Simulation summary

Crystal & Symmetry & Functional & Result \\
\hline
YP$_3$O$_9$ & P2$_1$/m, monoclinic & r²SCAN & nearest neighbours (P–O) 1.48 Å; nearest neighbours (Y–O) 2.23 Å \\
nickel titanium telluride (NiTiTe$_2$) & Pmna, orthorhombic & r²SCAN+rVV10 & nearest neighbours (Ni–Ni) 2.47 Å; nearest neighbours (Ni–Te) 2.52 Å; nearest neighbours (Ni–Ti) 2.55 Å \\
europium fluoride (EuF$_2$) & Fm$\bar{3}$m, cubic & r²SCAN & nearest neighbours (Eu–F) 2.51 Å \\
BaSe$_2$O$_5$ & P2$_1$/c, monoclinic & r²SCAN & nearest neighbours (Se–O) 1.67 Å; nearest neighbours (Ba–O) 2.74 Å \\
strontium calcium nitride (Sr$_7$CaN$_3$) & P3m1, trigonal & r²SCAN+rVV10 & nearest neighbours (Ca–N) 2.51 Å; nearest neighbours (Sr–N) 2.59 Å \\
orthorhombic perovskite VScO$_3$ & - & r²SCAN+U & nearest neighbours (V–O) 1.97 Å; nearest neighbours (Sc–O) 2.03 Å \\
NpAsS & P2$_1$/m, monoclinic & r²SCAN & nearest neighbours (As–As) 2.56 Å; nearest neighbours (Np–S) 2.85 Å \\
intermetallic Sr$_2$Au$_3$Ga$_5$ & Ibam, orthorhombic & r²SCAN & nearest neighbours (Au–Ga) 2.57 Å; nearest neighbours (Ga–Ga) 2.62 Å; nearest neighbours (Sr–Ga) 3.35 Å \\
BiSe2 & C2/m & r²SCAN+rVV10 & nearest neighbours (Se–Se) 2.37 Å; nearest neighbours (Bi–Se) 2.70 Å \\
Pa$_2$CCl$_2$ & R$\bar{3}$m, rhombohedral & r²SCAN+rVV10 & nearest neighbours (Pa–C) 2.49 Å; nearest neighbours (Pa–Cl) 2.84 Å \\
Eu2Br5 & P21/m & r²SCAN+rVV10 & nearest neighbours (Eu–Br) 2.91 Å \\
mercury cadmium sulfide (Hg$_2$CdS$_3$) & Cc, monoclinic & r²SCAN+rVV10 & nearest neighbours (Cd–S) 2.53 Å; nearest neighbours (Hg–S) 2.55 Å \\